Calculated properties

Within r²SCAN+SOC, the (110) surface of Pd<sub>2</sub>AgSn intermetallic (Fm-3m) (film thickness 9.0 Å) is found to have a theoretical band-gap energy of 0.00 eV.
The (110) surface of Co<sub>2</sub>AgAl<sub>3</sub> intermetallic (P4/mmm) (film thickness 6.0 Å) was studied in HSE06, where its theoretical band-gap energy equals 0.00 eV.
Within TASK, the (100) surface of GeO<sub>4</sub>Ti (C2/m) (film thickness 14.0 Å) is found to have a theoretical band-gap energy of 2.75 eV.
Within BEEF-vdW, La2CoSiGe (Cm) is found to have a theoretical band-gap energy of 0.00 eV.
Within LDA, Ca<sub>2</sub>Mg<sub>6</sub>Y intermetallic (P6/mmm) is found to have a theoretical band-gap energy of 0.00 eV.
Within HSE06, a sheet of SnGeSTe (Pm) (1 layer) is found to have a theoretical band-gap energy of 0.72 eV.
Within HSE06, Al<sub>2</sub>AuMnRh<sub>2</sub>Ti<sub>2</sub> (P-4m2) is found to have a theoretical band-gap energy of 0.00 eV.
Within HSE06, the calcium platinum silicide Ca<sub>2</sub>PtSi (P2<sub>1</sub>/m) is found to have a theoretical band-gap energy of 0.00 eV.
Within HSEsol, IrPt<sub>2</sub>Sn<sub>4</sub> intermetallic (R-3m) is found to have a theoretical band-gap energy of 0.00 eV.
AsIn<sub>5</sub>P<sub>3</sub>Sb (P1) was studied in HSE06, where its theoretical band-gap energy equals 0.86 eV.
Within HSEsol, Pd<sub>6</sub>Ag<sub>5</sub>Bi intermetallic (Cmmm) is found to have a theoretical band-gap energy of 0.00 eV.
the scandium osmium chloride Sc<sub>4</sub>OsCl<sub>4</sub> (C2/c) was studied in HSE06, where its theoretical band-gap energy equals 1.45 eV.
Within v2-sregTM, PoS<sub>2</sub> (Fm-3m) is found to have a theoretical band-gap energy of 0.00 eV.
Li<sub>6</sub>P<sub>2</sub>Se<sub>5</sub>Te<sub>3</sub> (P1) was studied in HSE06, where its theoretical band-gap energy equals 2.17 eV.
The (110) surface of MgZrZn<sub>2</sub> intermetallic (Fm-3m) (film thickness 20.7 Å) was studied in AM05, where its theoretical band-gap energy equals 0.00 eV.
Within PBE0, F<sub>2</sub>O<sub>6</sub>ScSe<sub>2</sub>Y (Pm) is found to have a theoretical band-gap energy of 6.08 eV.